DFT results

Formula  Space group  Case  Method  Remark  Result
orthorhombic Lu3ScCS3  Amm2, orthorhombic  -  TM  -  mean density of states in a window of roughly ±0.4 eV centred on EF 0.281 states/eV per atom
Co4Cu  I4/mmm  -  DFT-r2SCAN  -  mean density of states in a window of roughly ±0.4 eV centred on EF 0.759 states/eV per atom; spin polarization near the Fermi level -64.93 %; largest local magnetic moment (spin contribution) 1.911 μB
monoclinic HfZrTi2Te8 (hafnium zirconium titanium telluride)  C2/m, monoclinic  -  r2SCAN+D3(BJ)  doubtful  mean density of states in a window of roughly ±0.4 eV centred on EF 0.355 states/eV per atom
orthorhombic intermetallic Ir2Rh  Immm, orthorhombic  Pd substitutional on Rh, 1 out of 9  DFT-r2SCAN  -  mean density of states in a window of roughly ±0.4 eV centred on EF 1.023 states/eV per atom